First-principles data

Compound  Symmetry  Functional  Remark  Energy of mixing from InAs and GaAs in the P42/mnm structure [meV/atom]
InGaAs2  Cmmm  LDA  doubtful: it includes the strain energy of another functional's geometry  12.27
ordered In0.75Ga0.25As  Amm2  B1WC  doubtful: it includes the strain energy of another functional's geometry  13.71